Crystal & Symmetry & Case & Functional & Remark & Result \\
\hline
L12 TiPt$_{3}$ & - & Zr$_{\mathrm{Ti}}$, 25% Zr doping & PBEsol+DMFT & - & largest persistent d-electron local moment in the paramagnet 0.114 μB; largest equal-time local magnetic moment of any d shell 1.552 μB \\
Ti$_{2}$AgAl$_{3}$ & C2/m, monoclinic & Au$_{\mathrm{Ag}}$, 1-in-6 replacement & r2SCAN & - & lattice parameter a 3.947 Å; b 12.42 Å; lattice parameter c 3.921 Å; mean dopant–neighbour distance over the 12 closest atoms 2.834 Å; volume change per atom -0.152 % \\
CaCuBi & P4/nmm, tetragonal & - & PBEsol & without LO-TO splitting & ω$_{max}$(Γ) 179 cm⁻¹ \\
inverse perovskite Sr$_{3}$NSb & - & - & SCAN & - & average volume per atom 28 Å³/atom \\
Sc$_{2}$InN(10-10) slab & P6$_{3}$/mmc, hexagonal & film 5.6 angstroms in thickness & LDA & doubtful: it includes the strain energy of another functional's geometry & specific surface energy 1.9 J/m^2 \\
SrPdAuAs$_{2}$(100) slab & P4/nmm, tetragonal & film 6.7 angstroms in thickness & r2SCAN & - & mean nearest-neighbour distance 2.674 Å; z$_{max}$ − z$_{min}$ of the slab's atomic positions 4.989 Å; shortest interatomic contact 2.455 Å \\
Sc$_{4}$Pt$_{3}$Ga & R-3m, rhombohedral & - & TASK & - & near-Fermi-level density of states (DOS, window half-width ≈ 0.2 eV) 0.455 states/eV per atom \\
SrGaP & Pnma, orthorhombic & - & SevenNet-l3i5 (machine-learned potential) & - & bulk modulus B$_{0}$ 46 GPa \\
Zr$_{2}$Ru$_{2}$Ir$_{3}$Rh & Fmmm, orthorhombic & - & r2SCAN & - & near-Fermi-level density of states (DOS, window half-width ≈ 0.4 eV) 0.923 states/eV per atom; mixing energy relative to ZrRuIr$_{2}$ and ZrRuRh$_{2}$ in the P4/mmm structure -2.071 meV atom⁻¹ \\
Zr$_{2}$InC & R-3m, rhombohedral & Mg$_{\mathrm{In}}$, 1-in-7 replacement & HSE06 & - & ΔE$_{sub}$ 1.0 eV \\
Sc$_{5}$AlN$_{6}$ & Cmmm, orthorhombic & Va$_{\mathrm{Sc}}^{0}$ (site 2 of 3), 24-atom cell, chemical potentials of the pure elements & r²SCAN+rVV10 & doubtful: it includes the strain energy of another functional's geometry & ΔE$_{f}$ 10.1 eV \\
La$_{2}$AuCu & - & slab model of the (110) surface, ~8 Å thick, indexed on the ordered crystal's axes, outermost Au replaced by Hg & PBEsol & - & near-Fermi-level density of states (DOS, window half-width ≈ 0.2 eV) 0.906 states/eV per atom \\
Sc$_{2}$S$_{3}$(10-10) slab & R-3c, rhombohedral & film 5.5 angstroms in thickness & EV93 & - & IP 6.5 eV \\
Cs2CaZn2Se2S2 & C2/m & - & r²SCAN+SOC & - & average volume per atom 28 Å³/atom \\
Mg$_{3}$Rh$_{3}$Bi & R-3m, rhombohedral & Va$_{\mathrm{Bi}}^{0}$, 28-atom cell, chemical potentials of the pure elements & PBEsol & - & ΔE$_{f}$ 2.6 eV \\
TaRu5 & P-62m & - & AM05 & - & near-Fermi-level density of states (DOS, window half-width ≈ 0.2 eV) 1.060 states/eV per atom \\
CuGaAl & P4/nmm & - & PBEsol & - & near-Fermi-level density of states (DOS, window half-width ≈ 0.4 eV) 0.282 states/eV per atom \\
La$_{4}$Sc(101) slab & I4/mmm, tetragonal & film 10.7 angstroms in thickness & r2SCAN & - & work function Φ 2.9 eV \\
RhPd$_{2}$Pt$_{6}$ & Immm, orthorhombic & - & r2SCAN & - & crystal density 18.26 g/cm^3; mean nearest-neighbour distance 2.749 Å; lattice parameter a 3.927 Å; b 8.284 Å; lattice parameter c 8.310 Å; avg. distance from Pt to its 12 NNs 2.770 Å \\
Hf$_{8}$Sn(101) slab & I4/mmm, tetragonal & film 7.8 angstroms in thickness & WC & - & near-Fermi-level density of states (DOS, window half-width ≈ 0.2 eV) 1.327 states/eV per atom \\
SnPtTe4 & P-1 & - & rev-vdW-DF2 & - & reflectivity R(λ = 589 nm) 57.96 %; n at 589 nm 3.524; optical constant k at λ = 589 nm 3.614; n at 193 nm 1.159; optical constant k at λ = 193 nm 1.921 \\
Mg$_{5}$In$_{2}$Sn$_{2}$ & - & slab model of the (001) surface, thickness: approx. 12 Å, indexing: ordered cell & r2SCAN & - & work function Φ 3.7 eV \\
ZrTaCr$_{2}$O$_{8}$ & Cmmm, orthorhombic & S$_{\mathrm{O}}$ (next to 2 Cr and 1 Ta), 1-in-16 replacement & mBEEF & - & near-Fermi-level density of states (DOS, window half-width ≈ 0.4 eV) 0.192 states/eV per atom; spin polarisation in the vicinity of the Fermi level 99.87 %; net μ$_{spin}$ per cell 10 μB; largest atomic spin magnetic moment 2.734 μB \\
La3Ag2 & Fmmm & - & PBEsol & - & near-Fermi-level density of states (DOS, window half-width ≈ 0.4 eV) 1.134 states/eV per atom; VRH shear modulus G 18.87 GPa; E$_{VRH}$ 49.26 GPa; ν (Hill average) 0.305; longitudinal wave velocity of the polycrystalline aggregate 2.969 km/s; polycrystalline shear wave velocity 1.572 km/s \\
Sc2AgAl2 & P4/mbm & Pt substituting for Ag, 1 in 6 & HSE06 & - & near-Fermi-level density of states (DOS, window half-width ≈ 0.4 eV) 0.516 states/eV per atom \\
CuAlSe$_{2}$ & R3m, rhombohedral & - & r2SCAN & - & lattice parameter a 3.974 Å; lattice parameter c 19.15 Å \\
HfH$_{2}$Se$_{2}$(010) slab & C2/m, monoclinic & film 11.4 angstroms in thickness & LDA & doubtful: it includes the strain energy of another functional's geometry & specific surface energy 0.5 J/m^2 \\
CdZn$_{2}$STe$_{2}$(11-20) slab & P3m1, trigonal & film 4.2 angstroms in thickness & PBEsol+D3(BJ) & - & EA 3.1 eV \\
GaAl$_{3}$P$_{3}$As(11-20) slab & P3m1, trigonal & film 3.9 angstroms in thickness & r2SCAN & - & IP 6.1 eV \\
Sc3Ni7P4 & C2/m & neutral Ni vacancy (site 4 of 4), 28-atom cell & r²SCAN+rVV10 & - & near-Fermi-level density of states (DOS, window half-width ≈ 0.4 eV) 0.574 states/eV per atom \\
MgHfN2 & I41/amd & Au substituting for Mg, 1 in 8 & LDA & doubtful: it includes the strain energy of another functional's geometry & ΔE$_{sub}$ 5.5 eV \\
CaCu$_{7}$O$_{12}$ & Im-3, cubic & Va$_{\mathrm{Cu}}^{0}$ (6-fold site), 40-atom cell, chemical potentials of the pure elements & PET-OMAD-S (machine-learned potential) & - & ΔE$_{f}$ 4.2 eV \\